Calculated properties

trigonal PtSe₂Te₂Ti [P3̄m1, No. 164], substitutional bismuth on the platinum site, 1 of 4 replaced by rev-vdW-DF2 => substitution energy 1.98 eV
orthorhombic Ag₃Sn, substitutional zinc on the silver site (site 2 of 2), 1 of 24 replaced by PBE (remark: doubtful) => substitution energy 0.19 eV
tetragonal RhSi₃Th [I4mm, No. 107], substitutional aluminum on the silicon site (4-fold site), 1 of 15 replaced by r2SCAN => substitution energy -0.25 eV
BiInS₃, substitutional tin on the indium site in a sheet, 1 of 7 replaced by PBEsol => substitution energy 0.72 eV
trigonal C₃PbSn₂ [P3m1, No. 156], substitutional indium on the tin site (site 2 of 2), 1 of 8 replaced by MACE-MPA-0 (machine-learned potential) => substitution energy 0.99 eV
orthorhombic Si₄TaTi₃ [Pmmm, No. 47], substitutional antimony on the silicon site (site 2 of 2), 1 of 16 replaced by r2SCAN (remark: doubtful: it includes the strain energy of another functional's geometry) => substitution energy 1.00 eV
tetragonal AsGaInP [P4̄m2, No. 115], substitutional lead on the gallium site, +1.5% biaxial strain in the (001) plane (indexed on the ordered cell), 1 in 8 by PBEsol+D3 (remark: doubtful: it includes the strain energy of another functional's geometry) => substitution energy 1.39 eV
YNbSi4 [C2], Sc substituting for Nb, 1 in 5 by PET-MAD-S 1.6 (machine-learned potential) => substitution energy -0.42 eV
CSi3 [P-4m2], Co substituting for Si (next to 2 C), 1 in 24 by BLYP (remark: doubtful: it includes the strain energy of another functional's geometry) => substitution energy 0.23 eV
rhombohedral Mg₂O₅Zn₃ [R3m, No. 160], substitutional chlorine on the oxygen site (site 2 of 5), 1 of 15 replaced by PBE => substitution energy 2.55 eV
dolomite-type B₂O₆SnSr, substitutional indium on the tin site, 1 of 4 replaced by PBE => substitution energy 2.12 eV
GaSe, Bi substituting for Se in a sheet, 1 in 18 by PBE => substitution energy 2.34 eV
TlPF6 [R-3m], Cd substituting for Tl, under -1% of biaxial strain in the (0001) plane (on the ordered crystal's own axes), 1 in 4 by PET-OMat-S (machine-learned potential) => substitution energy 2.11 eV
monoclinic Al₃Ga₂ [C2/m, No. 12], substitutional zinc on the gallium site, 1 of 12 replaced by PBEsol (remark: doubtful: it includes the strain energy of another functional's geometry) => substitution energy 0.13 eV
trigonal S₃SeW₂ [P3m1, No. 156], substitutional chlorine on the selenium site, 1 of 4 replaced by PBE (remark: doubtful: it includes the strain energy of another functional's geometry) => substitution energy 1.03 eV
trigonal HfSe₂ [P3̄m1, No. 164], substitutional indium on the hafnium site, -1.5% (0001) epitaxial strain, dopant fraction 1/9 by SevenNet-0 (machine-learned potential) (remark: doubtful: it includes the strain energy of another functional's geometry) => substitution energy 2.91 eV
trigonal C₂Ge₃Si₃ [P3m1, No. 156], substitutional aluminum on the germanium site (next to 1 Ge and 3 Si), 1 of 12 replaced by PBE+D3 (remark: doubtful: it includes the strain energy of another functional's geometry) => substitution energy 0.27 eV
NiAl [P4/mmm], Co substituting for Ni, under -1% of biaxial strain in the (001) plane, 1 in 16 by PET-OMat-S (machine-learned potential) => substitution energy 0.21 eV
cubic C₄Ta₃Ti [Pm3̄m, No. 221], substitutional phosphorus on the carbon site (next to 6 Ta), 1 of 16 replaced by SevenNet-l3i5 (machine-learned potential) => substitution energy 1.33 eV
CdHgZnS3 [P3m1], Mn substituting for Zn, under +2% of biaxial strain in the (0001) plane (on the ordered crystal's own axes), 1 in 4 by r2SCAN (remark: doubtful: it includes the strain energy of another functional's geometry) => substitution energy -0.44 eV
In5Ga2AlSb8 [Amm2], Si substituting for Ga, 1 in 4 by PET-MAD-S 1.6 (machine-learned potential) => substitution energy 1.05 eV
cubic Cu₃N, substitutional phosphorus on the nitrogen site, 1 of 8 replaced by PBEsol (remark: doubtful) => substitution energy 0.51 eV
sulvanite Cu₃NbSe₄ [P4̄3m, No. 215], substitutional rhenium on the niobium site, 1 of 4 replaced by r2SCAN => substitution energy 3.62 eV
monoclinic Cd₅HgS₆ [Pm, No. 6], substitutional indium on the cadmium site (site 1 of 5), 1 of 10 replaced by PBEsol => substitution energy 0.60 eV
A15 Cr₃Si, substitutional gallium on the silicon site, 1 of 8 replaced by MACE-MPA-0 (machine-learned potential) => substitution energy 1.15 eV
trigonal Mo₂SSe₃ [P3m1, No. 156], substitutional iodine on the sulfur site, 1 of 4 replaced by LDA (remark: doubtful: it includes the strain energy of another functional's geometry) => substitution energy 1.66 eV
trigonal CdO₂Zn [P3m1, No. 156], substitutional phosphorus on the oxygen site (next to 4 Zn), 1 of 16 replaced by PBEsol+D3 (remark: doubtful: it includes the strain energy of another functional's geometry) => substitution energy 4.54 eV
C3GeSi6 [Cm], Al substituting for C (site 1 of 3), 1 in 9 by PBE (remark: doubtful: it includes the strain energy of another functional's geometry) => substitution energy 0.88 eV
B1 CZr, substitutional yttrium on the zirconium site, 1 of 16 replaced by PBE (remark: doubtful: it includes the strain energy of another functional's geometry) => substitution energy 1.75 eV
SeTeW, substitutional chlorine on the selenium site in a sheet, 1 of 12 replaced by r2SCAN+D3(BJ)-ATM (remark: doubtful: it includes the strain energy of another functional's geometry) => substitution energy 0.97 eV
monoclinic KLiNb₂O₆ [C2, No. 5], substitutional zirconium on the niobium site (site 1 of 2), 1 of 6 replaced by r2SCAN => substitution energy 0.75 eV
sulvanite-type Cu₃Se₄V, substitutional lead on the copper site, 1 of 12 replaced by PBEsol => substitution energy 1.78 eV